Computed values

The etch step (*O)2SiF2 + HF(g) + HF(g) → (*O)SiF3 + *OH + HF(g) (HF breaking the Si-O back bond, with a second HF as the proton's relay; once the site has reacted with 1 HF) on F-terminated α-cristobalite SiO2(101) (4.9 F nm⁻²) (A_cell = 1.63 nm²) was studied in HSE06-D3(BJ)//r²SCAN+rVV10 with a CCSD(T) cluster correction (remark: not checked against measurements), where its pre-reaction coadsorption energy of the two molecules (negative values indicate binding) equals -0.50 eV, its reaction energy from separated reactants to separated products equals -0.13 eV and its reaction energy ΔEr (free reactants to adsorbed products, desorption excluded) equals -0.34 eV.